Formula  Symmetry  System  Method  Remark  Result  experiment
NbCo3C4  Pm-3m  -  DFT (PBEsol)  -  polycrystalline shear wave velocity 4.339 km s⁻¹; elastic-constant Debye temperature TD 699.6 K  -
rhombohedral BaTiO₃  R3m, rhombohedral  Si(O), 1-in-21 replacement  r²SCAN+D3(BJ)  doubtful  calculated maximum bandgap in the neighbourhood of the Fermi energy 1.284 eV  undoped BaTiO3 (tetragonal, P4mm): band gap 3.3 eV
triclinic Ba₂LaRuO₆  P-1, triclinic  P(Ru), 1-in-4 replacement  DFT (r2SCAN)  not the ground state  substitutional energy -2.7 eV  -
V2RhC  P63/mmc  (11-20) surface, 7.1 Å film  PET-OMat-S (machine-learned potential)  -  surface energy 2.8 J m-2  -
CaLa2CoBi  P4/mmm  neutral La vacancy, 30-atom cell, from the pure elements  DFT (r2SCAN)  -  ΔEf 1.8 eV  -
monoclinic ZrNbNiSi₂(100) surface  C2/m, monoclinic  t_film = 8.7 Å  DFT (PBEsol)  -  D(E) averaged from about 0.2 eV below to about 0.2 eV above EF 0.739 states/eV per atom  -
MgCu2Zn4  R-3m  (0001) surface, 18.5 Å film  DFT (r2SCAN)  -  work function φ 3.9 eV  -
monoclinic Na₂ScSbSeS₃  Pm, monoclinic  -  hybrid DFT (HSE06)  -  calculated E_gap 2.0 eV  -
tetragonal SrRuP(100) surface  P4/nmm, tetragonal  t_film = 6.0 Å  r²SCAN+SOC  -  calculated E_gap 0.0 eV  -
orthorhombic MgVO₃  Cmcm, orthorhombic  Ti(V), 1-in-6 replacement  PBEsol+DMFT  -  largest lasting magnetic moment of any d shell in the paramagnetic regime 1.013 Bohr magnetons; largest instantaneous d-shell magnetic moment 1.588 Bohr magnetons  -
monoclinic Mg₃Cd₅Se₈  Pm, monoclinic  As(Se) (site 6 of 6), 1-in-16 replacement  DFT (r2SCAN)  -  net magnetic moment of the simulation cell (spin only) 0.998 Bohr magnetons; maximum atom-resolved spin moment 0.310 Bohr magnetons  -
tetragonal Ta₄Pt(100) surface  I4/m, tetragonal  t_film = 7.1 Å  PET-OMAD-S (machine-learned potential)  -  surface energy 2.5 J m-2  -